Computed values

Formula, Symmetry, System, Functional, Remark, Result
HfB2, "P6/mmm, no. 191", "migration of the fluorine interstitial, direction of maximum diffusivity, which lies in the (001) plane", PBEsol + harmonic transition-state theory on rescaled r2SCAN geometries and vibrations, "not checked against measurements; most of the impurity would be trapped at vacancies, so a measured diffusivity would be lower", "base-10 logarithm of the diffusivity D (m²/s) at 100 °C -24.6; base-10 logarithm of the diffusivity D (m²/s) at 400 °C -16.3; base-10 logarithm of the diffusivity D (m²/s) at 800 °C -12.4; diffusion Ea (local Arrhenius slope, 400 °C) 1.38 eV; common logarithm of the diffusion frequency factor D₀ in m²/s at 400 °C -6.0"
product adduct in the gas-phase ligand-exchange reaction of InHCl2 with AlH3 to give InH2Cl and AlH2Cl, -, total electron spin 0, ωB97X-D3(BJ), -, "entropy difference ΔS vs. free reactants (298 K, 1 bar) -141.4 J/(mol K); r_In–Al (extra reactant–reactant bond) 2.97 Å; bond order (Mayer) of the additional In···Al bonding interaction between the reactants 0.19; r_In–H (extra reactant–reactant bond) 1.90 Å; bond order (Mayer) of the additional In···H bonding interaction between the reactants 0.41; r_Cl–Al (extra reactant–reactant bond) 2.23 Å"
"hydroxylated bixbyite Y2O3(111), with 3.1 bridging OH per nm², after adsorbing 0.5 HCl per nm²", -, 1.94 nm² cell, r2SCAN+rVV10, -, "initial-state mean Bader charge of the surface yttrium atoms that go on to bond 1 added Cl 2.21 e; mean net atomic charge (Bader) after modification, surface Y with 1 added Cl neighbors 2.23 e; mean interatomic distance, prior to modification, along the Y–O back bonds that stay intact, for surface Y binding 1 added Cl 2.345 Å; final mean length of surviving Y–O back bonds at surface Y coordinated by 1 added Cl 2.378 Å"
amorphous Ga-Zn-O with Ga:Zn = 2:1, -, "O vacancy holding one H (charge 0; as H on metal; the missing O was bonded to 2 Ga and 1 Zn; nearest metals Ga at 1.7 Å, Ga at 1.9 Å, Zn at 2.0 Å, Zn at 3.1 Å and Ga at 3.3 Å)", HSE06 on r2SCAN geometries, not checked against measurements; a learned potential made the glass; it may ionize in a larger cell; this form is never the stable one in HSE06, "standard deviation σ of the entire In, Ga and H hyperfine pattern in ESR 121.0 mT; residual In, Ga and H hyperfine-induced ESR width without the dominant nucleus (SD of the full spectrum about its centre) 8.6 mT; spin participation ratio (as a fraction of a cell of about 170 atoms) 0.024"
HfZrO4, Pc, "interstitial O, net spin 1 μB at charge -1 and 0 μB at charge -2", HISS, one charge is never the lowest (negative U), mass-weighted displacement ΔQ between charge states -1 and -2 3.42 amu^½ Å; largest shift in atomic position between the relaxed -1 and -2 charge states 0.30 Å
Si substituting for Ni at the metastable form of the coincidence interface of NiAl(110) with N-terminated wurtzite AlN(000-1), -, "one solute atom per 0.93 nm², matched at 8:11 surface cells, rotated by 12.4°, AlN strained by 3.7% and -2.7%", RPBE, "not checked against measurements; an idealized interface, with no sites tried inside the AlN; the clean interface may be only metastable", "E_seg at the most stable segregation site, relative to a substitutional site in bulk NiAl (negative if bound) -2.36 eV"
HfO2, "Pca2_1, no. 29", "(V_Hf–H_i) defect complex, charge -1, C1 symmetry, atom: the defect's H, with 1 O as neighbours", DFT (r2SCAN), -, highest local vibrational mode (LVM) frequency with only this atom allowed to move 3409 1/cm; Einstein wavenumber along the intermediate principal axis (all other atoms fixed) 1004 1/cm; lowest principal Einstein frequency of the atom with the rest of the lattice held fixed 540 1/cm
rutile GeO2, -, "point defect Ru_Ge, net spin moment: 3 μB for charge +1, 2 μB for charge 0", DD-r2SCAN, such values missed their lab check, "lattice relaxation energy in charge state +1, starting from the relaxed structure of charge state 0 0.74 eV; S (q = +1, from the q = 0 geometry) 11; effective vibrational quantum ħΩ at charge +1 along the generalized coordinate Q between charge states +1 and 0 59 meV; lattice relaxation energy in charge state 0, starting from the relaxed structure of charge state +1 0.76 eV; S (q = 0, from the q = +1 geometry) 11; effective vibrational quantum ħΩ at charge 0 along the generalized coordinate Q between charge states +1 and 0 60 meV"
bilayer of GaSe-type GaInS2 (S-In-Ga-S from the bottom) on SnSe2 midway between AbC AbbA and AbC BccB stacking, -, "site order bottom to top, uppercase = anion, coherently strained layers", rev-vdW-DF2, not checked against measurements; sensitive to the choice of valence shells, energy relative to AbC AbbA stacking 19.20 meV per unit cell; spacing of the atomic planes bounding the van der Waals gap 3.135 Å
"near-interfacial V_O in an amorphous La2O3/SiO2 bilayer, both layers amorphous", -, "d = 4.4 Å from interface 1 into a-SiO2, local coordination 2 × Si", DFT (r2SCAN), one site in one model; includes a wider rearrangement of the stack; not converged with the cell's size; an unsure charge correction; the same calculation in HSE06 missed its lab check, "effective electron correlation energy, U_eff, of the defect in charge state +1 0.64 eV"
clean W(110) surface, -, "C atom (in CF; bonded to F, and to 4 W of the surface) of reacted CF2 (split into CF (on W) and F (on W)), areal coverage of 0.88 per square nanometer", PBEsol ΔSCF on r2SCAN+rVV10 geometries, not checked against measurements; other products may be lower, C 1s BE shift from C with 2 bonded F neighbors in CF2 vapor (WF of the adsorbate-free surface added) -8.38 eV
an adlayer of CH3O on Ir(100), -, 1.19 nm² cell, rev-vdW-DF2, "a forced packing, past saturation", "integral formation energy per adsorbate at 10.9 nm⁻² coverage, vs. CH4(g), H2O(g) and H2(g) 1.40 eV"
alpha-Al2O3, "R-3c, no. 167", "point defect Na_Al, net spin moment: 3 μB for charge +1, 2 μB for charge 0", DD-r2SCAN, the spin is unsure; such values missed their lab check, "lattice relaxation energy in charge state +1, starting from the relaxed structure of charge state 0 1.49 eV; S (q = +1, from the q = 0 geometry) 21; effective vibrational quantum ħΩ at charge +1 along the generalized coordinate Q between charge states +1 and 0 64 meV; lattice relaxation energy in charge state 0, starting from the relaxed structure of charge state +1 1.63 eV; S (q = 0, from the q = +1 geometry) 22; effective vibrational quantum ħΩ at charge 0 along the generalized coordinate Q between charge states +1 and 0 68 meV"
wurtzite AlN, P63mc, "Ga on Al's site next to interstitial N, charge +2, spin 1/2, about C1 symmetry, nucleus: N with 4 Al at 1.85 to 1.91 Å, 2.85 Å from the atom with the most spin", hybrid DFT (HSE06), -, principal component of A(¹⁴N) with the smallest absolute value 2.85 MHz; ¹⁴N HFC principal value Aii (second largest in magnitude) 2.88 MHz; principal ¹⁴N hyperfine coupling constant of largest magnitude 7.20 MHz; core polarisation term of the ¹⁴N isotropic HFCC -1.24 MHz
Ni2Si, "Pnma, no. 62", "point defect Co_Ni, most stable of the symmetry-inequivalent sites", RPBE on r2SCAN geometries, not checked against measurements, heat of solution of cobalt (references: bulk Co and bulk Ni) 0.07 eV
wurtzite GaN, "P6_3mc, no. 186", "point defect Ag_Ga, charge +1, spin 3/2, about C3v symmetry, nucleus: N with 4 Ga at 1.93 to 1.96 Å, 4.93 Å from the atom with the most spin, mean of 6 alike", hybrid DFT (HSE06), -, principal component of A(¹⁴N) with the smallest absolute value 0.26 MHz; ¹⁴N HFC principal value Aii (second largest in magnitude) 0.27 MHz; principal ¹⁴N hyperfine coupling constant of largest magnitude 2.24 MHz; core polarisation term of the ¹⁴N isotropic HFCC -0.63 MHz
reactant complex of the gas-phase ligand exchange MoH2(EtCp)2 + AlH3 → MoH3(EtCp) + AlH2(EtCp), -, total electron spin 0, ωB97M-V//ωB97X-D3(BJ), not checked against measurements, enthalpy change from the free reactants at 298 K -100.3 kJ mol⁻¹
"Si(100)-(2×1), with one H on each dimer atom", -, "etch step (*Si)2(*SiH)Si(NH2) + HCl(g) → (*Si)2SiCl(NH2) + *SiH2 (HCl breaking the Si-Si dimer bond), 1.18 nm² cell", HSE06-D3(BJ)//r2SCAN+rVV10, r2SCAN+rVV10 missed its lab check on barriers; a higher saddle may lie on the way, "transition-state energy minus the sum of the isolated reactant energies 0.86 eV; backward activation energy Ea,b 1.88 eV"
thermal ALD of Rh on Rh(211) using Rh(acac)(cod) and N2H4, -, "doses: 10 Pa for 2 s then 100 Pa for 10 s, with 5 s purges, acac: acetylacetonate, cod: 1,5-cyclooctadiene", a mean-field microkinetic model on r2SCAN+rVV10//rev-vdW-DF2 (worse than guessing on published processes), "this model missed its lab check; every site acts as a step edge in the model; the precursor already loosens a ligand as it lands; the model has no sink for the precursor's carbon, so any that stays limits growth; the slab's lower magnetic state isn't used; the window has gaps", "lowest deposition temperature within the ALD window, scanned from 50 to 400 °C 325 °C"
amorphous Ga-Zn oxide (Ga:Zn = 1:1), -, "O atom (bonded to 1 Ga and 2 Zn; 3.97 Å from the defect) at interstitial H (charge +1; as a hydroxyl; nearest metals Zn at 2.4 Å, Zn at 2.5 Å, Zn at 2.5 Å, Ga at 3.0 Å and Zn at 3.0 Å)", LAK on r2SCAN geometries, such values missed their lab check; a learned potential made the glass, ¹⁷O NMR quadrupolar coupling parameter C_Q 4.31 MHz
WS2, -, "W recoil, 2H, bonded to 6 S, 150-atom periodic cell, 0 K, lattice optimised with r2SCAN+rVV10, PKA direction about 3° off a bond, pointed at that neighbour, 3° from the closest bond, 130° off the c axis, path 0.1 Å from the S atom lying 2.4 Å ahead, ER = 27.1 eV (single run)", r2SCAN molecular dynamics, -, recoil atom kinetic energy after 9.47 fs 23.15 eV; recoil atom kinetic energy after 14.15 fs 18.28 eV; recoil atom kinetic energy after 18.99 fs 13.33 eV; recoil atom kinetic energy after 28.65 fs 9.26 eV; recoil atom kinetic energy after 42.26 fs 9.07 eV; recoil atom kinetic energy after 63.83 fs 8.80 eV
bare Ag(111) surface, -, "ordered monolayer of the alcohol C8H18O (R-OH → RO* + ½ H2, R = octyl), molecular coverage 5.56 nm⁻², 2 per periodic cell", optB88-vdW on rev-vdW-DF2 geometries, not checked against measurements, energy change per molecule on reaction of the gas with the uncoated surface (negative if energy is released) -0.68 eV
V2AlC, "P6_3/mmc, no. 194", "osmium diffusion by exchange with a vacancy, Al-site substitutional–vacancy pair, vacancy also on the Al site", PBEsol on r2SCAN geometries, the same calculation in r2SCAN missed its lab check; diffusion in real samples may be far faster, "activation energy of diffusion with equilibrium vacancies, referenced to bulk Al 4.31 eV"
α-cristobalite SiO2(101) slab bearing 4.9 single silanols (≡Si-OH) per square nanometer of surface, -, "band of the O-H stretch of weakly hydrogen-bonded OH bonded to Si (the lower in wavenumber of 2 such; one mode per cell) at the reacting site before the step Hf-O-H* + TiCl4 → Hf-O-TiCl3* + HCl (earlier: HfCl4 binds at O-H and loses Cl as HCl, then H2O replaces the grafted group's Cl with OH, releasing HCl (three times)), cell area 1.6 nm²", DFT (PBEsol), "not checked against measurements; rough, from few k-points", in-plane IR intensity per cell (x + y) 520 km/mol
gas-phase ion-pair formation e⁻ + Mg(OH)(acac) → Mg(OH)⁺ + acac⁻ + e⁻, -, acac: acetylacetonato, CCSD(T)//ωB97X-D3(BJ), not checked against measurements, "Eth (thermochemical, 0 K) 9.85 eV"
β-Si3N4(0001) with 6.0 NH2/nm² and 6.0 NH/nm², -, "band of the wag of CH2 bonded to two C (mixed with the bend of CH bonded to two C and Ru; the higher in wavenumber of 2 such; one mode per cell) at the reacting site after the step Ru(chd)(CO)3 → Ru(chd)(CO)2* + CO (chd = 1,3-cyclohexadiene), cell area 1.5 nm²", r2SCAN+rVV10, such values missed their lab check in r2SCAN+rVV10; the product may have lower forms, harmonic wavenumber 1323 1/cm; ω_harm (D in place of H) 1040 1/cm
H interstitial near the amorphous La2O3/amorphous HfO2 interface, -, "z = 5.3 Å into a-La2O3 (z = 0 at interface 2), bonding neighbors: q = +1, 1 La + 1 O, and q = -1, 3 La", DFT (r2SCAN), one site in one model; shallow levels aren't counted; includes a wider rearrangement of the stack, thermodynamically stable charge state with EF at the valence band maximum of amorphous La2O3 1 e; thermodynamically stable charge state for EF at the a-La2O3 CBM -1 e
interstitial hydrogen close to the interface of SiO2 with the (11-20) face of 4H-SiC, -, "z = 4.3 Å into a-SiO2 (z = 0 at interface 1), nearest bonded atoms 1 O at q = +1 and 1 Si at q = -1", hybrid DFT (HSE06), "one site in one model; its rebonding leaves an atom further out short of a bond; the H stays a proton, with its electrons on the stack's own atoms; not converged with the cell's size; this method missed its lab check", "effective electron correlation energy, U_eff, of the defect in charge state 0 -0.57 eV"
"polar orthorhombic (Pca21) HfO2 with La on 12.5% of the cation sites, Si on 6.25% of the cation sites and compensating vacancies on 3.12% of the O sites", -, "stress-free, one quasi-random Hf26La4Si2O62 cell", r2SCAN+rVV10, -, density (ρ) 9.420 g/cm³; effective polar phonon frequency ω_eff 277 1/cm
C2H2 adsorbed on Si-terminated ZrSi2(021) (axes c < a < b), -, -, rev-vdW-DF2, this method missed its lab check, adsorption energy E_ads (negative = bound) -2.54 eV; formation energy relative to CH4(g) and H2(g) 1.97 eV
diamond (C), -, "(S_C–V_C) defect complex, defect charge of 0", DFT (r2SCAN), such values missed their lab check; one k-point can split like atoms by about 0.3 eV, "initial-state C 1s core-level shift (CLS) in binding energy vs. pristine bulk, mean over 6 atoms 1.9 Å from the defect centre -0.27 eV; initial-state C 1s core-level shift (CLS) in binding energy vs. pristine bulk, mean over 9 atoms 2.7 Å from the defect centre -0.13 eV; initial-state C 1s core-level shift (CLS) in binding energy vs. pristine bulk, mean over 2 atoms 3.1 Å from the defect centre 0.22 eV"
a-Ga2O3, -, "Ga atom (bonded to 5 O; 2.46 Å from the defect) at interstitial H (charge +1; as a hydroxyl; nearest metals Ga at 2.5 Å, Ga at 2.5 Å, Ga at 2.7 Å, Ga at 2.9 Å and Ga at 3.1 Å)", DFT (r2SCAN), such values missed their lab check; a learned potential made the glass, C_Q(⁷¹Ga) 7.2 MHz; quadrupolar asymmetry 0.64